DFT results

Formula & System & Method & Remark & Result \\
\hline
clean VN(100) surface & recoil ejection of N from the surface, N atom 0.09 Å below the topmost atom, with 5 N-V bonds to the surface, 8.088 eV recoil along the outward surface normal, 0.67 nm² cell, 0 K, single trajectory & r2SCAN molecular dynamics & - & increase in potential energy at t = 5.2 fs 0.90 eV; increase in potential energy at t = 10.95 fs 2.83 eV; increase in potential energy at t = 16.74 fs 4.68 eV; increase in potential energy at t = 26.14 fs 6.28 eV; increase in potential energy at t = 39.63 fs 7.11 eV; increase in potential energy at t = 56.33 fs 7.34 eV \\
F-terminated Si(100)-(2×1) (one F per dimer atom) & one impact of a neutral 75 eV Ar atom, perpendicular incidence, impact site 0.1 Å from the centre of the largest hollow among the top atoms, path missing Si (1.2 Å below the top) by 1.89 Å and Si (2.5 Å below the top) by 0.15 Å, slab temperature 0 K, depth origin at the host's highest atom, increasing downward & r2SCAN molecular dynamics & one trajectory, not a mean & increase in potential energy at t = 504.9 fs 14.16 eV \\
restructured form of amorphous Al$_2$O$_3$ with F & recoil ejection of AlF from the surface, outward-normal kick to the whole AlF group incl. shared ligands, 4 Al-O, 1 Al-F and 1 F-Al bonds to the surface, Al 2.99 Å below the highest atom, 1.11 nm² cell, 0 K, one trajectory, 21.05 eV recoil & r2SCAN molecular dynamics & a learned potential made the glass & increase in potential energy at t = 55.93 fs 13.12 eV; increase in potential energy at t = 77.75 fs 11.96 eV; increase in potential energy at t = 95.45 fs 13.09 eV; increase in potential energy at t = 113.92 fs 13.11 eV \\
bare m-HfO$_2$(-111) surface with HF added (0.8 per nm²) & recoil ejection of HfF from the surface, 16.88 eV recoil along the outward surface normal applied to HfF as a unit, bridging ligands included, 6 Hf-O and 1 F-Hf surface bonds, Hf 1.71 Å beneath the topmost atom, 1.31 nm² supercell, T = 0 K, single MD trajectory & r2SCAN molecular dynamics & may be off, as the trajectory didn't conserve energy well & increase in potential energy at t = 13.3 fs 1.82 eV; increase in potential energy at t = 26.8 fs 4.14 eV; increase in potential energy at t = 43.3 fs 6.57 eV; increase in potential energy at t = 62.8 fs 8.36 eV; increase in potential energy at t = 86.8 fs 8.83 eV; increase in potential energy at t = 119.8 fs 10.81 eV \\
amorphous InGaZnO$_4$ with 2 F substituted for each O at 3.4 per nm², from the bare surface & recoil ejection of ZnF from the surface, kick along the outward normal to the group ZnF as a whole with ligands that it shared with its neighbours, which has 2 Zn-O, 2 Zn-F and 1 F-Ga bonds to the surface and whose Zn lies 1.20 Å below the highest atom, 1.16 nm² cell at 0 K, one trajectory after a recoil of 7.585 eV & r2SCAN molecular dynamics & may be off, as the trajectory didn't conserve energy well; a learned potential made the glass & increase in potential energy at t = 150.21 fs 4.67 eV; increase in potential energy at t = 192.12 fs 5.25 eV \\
β-Si$_3$N$_4$(0001), bare and reconstructed & one impact of a neutral 35 eV Ar atom, incidence angle 0° from the normal, aiming point displaced 0.1 Å from the centre of the widest gap between the outermost atoms, closest approach of the incident line 0.24 Å to N 1.7 Å down and 1.54 Å to Si 1.9 Å down from the top, substrate temperature 0 K, depths taken below the uppermost host atom, with negative values above it & r2SCAN molecular dynamics & one trajectory, not a mean & increase in potential energy at t = 48.2 fs 21.40 eV; increase in potential energy at t = 90 fs 21.87 eV; increase in potential energy at t = 162.4 fs 13.21 eV; increase in potential energy at t = 184.4 fs 8.47 eV; increase in potential energy at t = 200.2 fs 6.98 eV; increase in potential energy at t = 229.6 fs 7.13 eV \\
non-crystalline SiO$_2$ with OH, rearranged, then with added HF at an areal density of 4.1 nm⁻² & recoil ejection of H2O from the surface, single trajectory, 1.048 eV kick to the whole H$_2$O along the outward normal, not covalently bound, H topmost, 1.45 nm² surface cell at 0 K & r2SCAN molecular dynamics & may be off, as the trajectory didn't conserve energy well; a learned potential made the glass & increase in potential energy at t = 143.8 fs 0.72 eV \\
W(100) without adsorbates & one impact of a neutral 8 eV He atom, incidence: normal, impact parameters: 1.29 Å and 1.64 Å (two first-layer W atoms), slab temperature: 0 K, depth origin: topmost host atom, positive downward & r2SCAN molecular dynamics & one trajectory, not a mean & increase in potential energy at t = 0.7 fs 0.05 eV; increase in potential energy at t = 4 fs 0.19 eV; increase in potential energy at t = 7.4 fs 0.55 eV; increase in potential energy at t = 10.9 fs 1.49 eV; increase in potential energy at t = 14.9 fs 4.55 eV; increase in potential energy at t = 20.6 fs 5.61 eV \\
substrate-free single-layer h-BN & one impact of a neutral 25 eV Ar atom, 0° incidence (along the surface normal), flight line 0.08 Å from N and 1.38 Å from B in the top plane, slab temperature 0 K, depth = distance below the highest host atom, negative if above & r2SCAN molecular dynamics & one trajectory, not a mean & increase in potential energy at t = 103 fs 9.78 eV; increase in potential energy at t = 144 fs 10.56 eV; increase in potential energy at t = 351.3 fs 5.52 eV \\
Si0.5Ge0.5(100)-(2×1), with one H on each dimer atom, then modified (added O: 1.6 per nm²) & recoil ejection of SiO2 from the surface, kick along the outward normal to the group SiO2 as a whole with ligands that it shared with its neighbours, which has 1 Si-Si, 1 Si-Ge and 2 O-Si bonds to the surface and whose Si lies 2.70 Å below the highest atom, 1.22 nm² cell at 0 K, one trajectory after a recoil of 13.35 eV & r2SCAN molecular dynamics & - & increase in potential energy at t = 8.24 fs 2.03 eV; increase in potential energy at t = 17.07 fs 4.26 eV; increase in potential energy at t = 28.91 fs 6.09 eV; increase in potential energy at t = 42.41 fs 7.15 eV; increase in potential energy at t = 58.91 fs 7.57 eV; increase in potential energy at t = 78.41 fs 8.90 eV \\
O-modified Ru(0001) (7.9 O nm⁻² added to the bare surface) & recoil ejection of Ru from the surface, kick along the outward normal to Ru, 9 Ru-Ru and 2 Ru-O bonds to the surface, 1.16 Å below the highest atom, 0.76 nm² cell at 0 K, one trajectory at 11.2 eV recoil & r2SCAN molecular dynamics & - & increase in potential energy at t = 118.82 fs 8.74 eV; increase in potential energy at t = 154.82 fs 9.73 eV; increase in potential energy at t = 208.81 fs 9.44 eV \\
initially bare Mo(110), then modified (added N: 4.8 per nm²) & recoil ejection of MoN from the surface, kick along the outward normal to the group MoN as a whole with ligands that it shared with its neighbours, which has 10 Mo-Mo, 1 Mo-N and 2 N-Mo bonds to the surface and whose Mo lies 0.94 Å below the highest atom, 0.84 nm² cell at 0 K, one trajectory after a recoil of 10.92 eV & r2SCAN molecular dynamics & - & increase in potential energy at t = 13.41 fs 1.65 eV; increase in potential energy at t = 26.62 fs 2.94 eV; increase in potential energy at t = 43.37 fs 3.53 eV; increase in potential energy at t = 59.32 fs 5.29 eV; increase in potential energy at t = 78.97 fs 6.26 eV; increase in potential energy at t = 104.23 fs 7.57 eV \\